Computed values

crystal & space group & case & functional & result \\
\hline
Ba4ZrTi3O12 & I4mm & - & hybrid DFT (HSE06) & computed electronic band gap Eg with SOC included 3.58 eV; theoretical density 6.12 g/cm3; energy relative to competing phases 7 meV/atom \\
TiV₂C₂ & #166 & - & r2SCAN, Reuss's bound at 300 K & BR (300 K, r2SCAN) 227.3 GPa \\
Sc₅SiSe₅ & #12 & (20-1) face & DFT (r2SCAN) & surface formation energy 0.62 J/m^2 \\
YBiV₂O₈ & #119 & - & DD-r2SCANH with spin-orbit coupling & energy by which the lowest direct gap exceeds the band gap with the DD-r2SCANH functional 0.14 eV \\